First-principles data

With ωB97M(2)//PBE0-D3(BJ), we obtain for the gas-phase reaction GeH3(OiPr) → GeH4 + Me2CO (remark: not checked against measurements) a ΔH‡ (298 K), one step of 261.5 kJ mol⁻¹. Calculations on the gas-phase protolysis Ir(EtCp)(chd) + HCl → Ir(chd)Cl + EtCpH (EtCpH: 1-ethylcyclopentadiene, chd: 1,3-cyclohexadiene) with PBE0-D3(BJ)//ωB97X-D3(BJ) (remark: the same calculation in ωB97M-V missed its lab check on activation energies; the saddle lies below the separated products) yield a ΔH‡ (298 K, singlet path, vs. separated reactants) of 101.8 kJ mol⁻¹. With PW6B95-D3(BJ)//ωB97X-D3(BJ), we obtain for TiF$_4$ + CH$_3$ → TiF$_3$ + CH$_3$F (abstraction, gas phase) (remark: the same calculation in ωB97M-V missed its lab check on activation energies) an enthalpy of activation at 298 K (doublet pathway, from separated reactants) of 94.7 kJ mol⁻¹. With CCSD(T)//ωB97X-D3(BJ), we obtain for the gas-phase reaction MoOF4 + SiH(NH2)3 → MoH(OSi(NH2)3)F4 (second reactant: a molecular model of a hydride on nitride; surface modeled: silicon nitride) (remark: not checked against measurements; another of the model's groups binds in the highest saddle, which may lie too low; its basis overbinds saddles with such heavy atoms, so the barrier is probably too low) a ΔH‡ (298 K, singlet path, vs. separated reactants) of 63.9 kJ mol⁻¹. With ωB97M(2)//PBE0-D3(BJ), we obtain for the gas-phase reaction Cu(NEtMe) → CuH + MeN=CHMe (remark: not checked against measurements) a ΔH‡ (298 K), one step of 134.0 kJ mol⁻¹. With ωB97M-V//PBE0-D3(BJ), we obtain for the gas-phase reaction Cd(NEtMe)2 → CdH(NEtMe) + MeN=CHMe (remark: not checked against measurements) a ΔH‡ (298 K), one step of 166.2 kJ mol⁻¹, an activation Gibbs energy ΔG‡ at 298 K and 1 bar for a single step of 169 kJ mol⁻¹, an activation Gibbs energy ΔG‡ at 500 K and 1 bar for a single step of 171 kJ mol⁻¹ and an activation Gibbs energy ΔG‡ at 700 K and 1 bar for a single step of 171 kJ mol⁻¹. With ωB97M-V//ωB97X-D3(BJ), we obtain for the gas-phase formation of GeCl$_3$NHNH$_2$ and HCl from GeCl$_4$ and N$_2$H$_4$ by protonolysis (remark: this method missed its lab check on activation energies) a ΔH‡ (298 K, singlet path, vs. separated reactants) of 48.5 kJ mol⁻¹. With CCSD(T)//PBE0-D3(BJ), we obtain for the gas-phase reaction TeBr2 + NH3 → TeBr(NH2) + HBr (remark: not checked against measurements; the barrier from the reactants' complex may be much higher) a one-step enthalpic barrier at 298 K, measured from the isolated reactants of 112.9 kJ mol⁻¹. With r²SCAN-D4//ωB97X-D3(BJ), we obtain for the gas-phase reaction Ru(C2H5)Cp(CO) + C6H5OH → RuH(OC6H5)(C2H5)Cp(CO) (second reactant: a molecular model of a phenolic hydroxyl; surface modeled: an oxidised carbon mask, or a resist) (remark: not checked against measurements) a ΔH‡ (298 K, singlet path, vs. separated reactants) of 55.1 kJ mol⁻¹. Calculations on the gas-phase protolysis Pt(MeCp)(CH3)3 + HCOOH → Pt(HCOO)(CH3)3 + MeCpH (MeCpH: 1-methylcyclopentadiene) with r²SCAN-D4//ωB97X-D3(BJ) (remark: the same calculation in ωB97M-V missed its lab check on activation energies; the saddle lies below the separated products) yield a ΔH‡ (298 K, singlet path, vs. separated reactants) of 33.1 kJ mol⁻¹. Calculations on the gas-phase protolysis Ir(acac)(CO)2 + HI → IrI(CO)2 + Hacac (Hacac: acetylacetone (enol), acac: acetylacetonate) with ωB97M-V//ωB97X-D3(BJ) (remark: this method missed its lab check on activation energies; the saddle lies below the separated products) yield a ΔH‡ (298 K, singlet path, vs. separated reactants) of 51.6 kJ mol⁻¹. Calculations on the gas-phase addition reaction of OsO$_4$ with H$_2$ giving OsH(O)$_3$(OH) with ωB97M-V//ωB97X-D3(BJ) (remark: not checked against measurements) yield a ΔH‡ (298 K, singlet path, vs. separated reactants) of 229.7 kJ mol⁻¹.